formula & symmetry & method & result \\
\hline
Cs$_2$Pd$_3$Si$_3$ & C2 & r2SCAN+rVV10 & highest Drude plasma frequency along any direction 1.66 eV; plasma frequency anisotropy ω$_p$,mid/ω$_p$,min 1.0 \\
Pb$_4$Se$_8$Ta$_5$Te$_2$ & R3m & r2SCAN+rVV10 & highest Drude plasma frequency along any direction 4.43 eV; average in-plane plasma frequency 4.43 eV \\
AlLi$_2$ & Cmcm & r2SCAN+rVV10 & highest Drude plasma frequency along any direction 5.96 eV; ħω_p,max − ħω_p,min 1.34 eV \\
Ni$_2$Te$_2$Tl & I4/mmm & r2SCAN+rVV10 & highest Drude plasma frequency along any direction 4.02 eV; ħω_p,max − ħω_p,min 0.98 eV \\
PtTaTe$_5$ & Cmcm & r2SCAN+rVV10 & highest Drude plasma frequency along any direction 4.19 eV; average in-plane plasma frequency 3.70 eV \\
BaMo3Te3 & P63/m & r2SCAN+rVV10 & highest Drude plasma frequency along any direction 3.97 eV; ħω_p,max − ħω_p,min 3.17 eV \\
CsGa$_7$ & R$\bar{3}$m & r2SCAN+rVV10 & highest Drude plasma frequency along any direction 3.01 eV; ħω_p,max − ħω_p,min 2.07 eV \\
As$_2$Ir$_2$K & I4/mmm & r2SCAN+rVV10 & highest Drude plasma frequency along any direction 4.06 eV; ħω_p,max − ħω_p,min 2.24 eV \\
Nb2BS & P63/mmc & r2SCAN+rVV10 & highest Drude plasma frequency along any direction 5.30 eV; ħω_p,max − ħω_p,min 0.74 eV \\
As$_4$NiPd & P2$_1$/c & r2SCAN+rVV10 & highest Drude plasma frequency along any direction 2.30 eV \\
NdPt4B & P6/mmm & r2SCAN+rVV10 & highest Drude plasma frequency along any direction 5.66 eV; ħω_p,max − ħω_p,min 2.92 eV \\
Ca$_2$ClCu$_2$ & P6$_3$/mmc & r2SCAN+rVV10 & highest Drude plasma frequency along any direction 5.11 eV; ħω_p,max − ħω_p,min 4.37 eV \\